DFT results

* LaCuGe2 in Cmcm, (111) surface: r2SCAN meta-GGA surface energy 1.0 J/m2
* tetragonal MgHgSn₂As₄(110) surface in I4̄: r2SCAN+rVV10 surface energy 0.7 J/m2
* Dy2Fe14Al3 in R-3m, (11-20) surface: r2SCAN meta-GGA surface energy 1.9 J/m2
* rhombohedral Y₃IrO₆(0001) surface in R3̄: r2SCAN meta-GGA surface energy 1.3 J/m2
* AlICl2 in C2/m, (110) surface, another cut: r2SCAN+rVV10 (remark: perhaps lowered by a distortion) surface energy 0.2 J/m2
* TbPt2Cu3 in P6/mmm, (10-10) surface: r2SCAN meta-GGA surface energy 1.7 J/m2
* monoclinic Sb₃AsTe₆(103̄) surface in P2₁/m: r2SCAN+rVV10 surface energy 0.2 J/m2
* rhombohedral CdGa₄As₄S(112̄6) surface in R3m: r2SCAN meta-GGA (remark: may be polar) surface energy 0.9 J/m2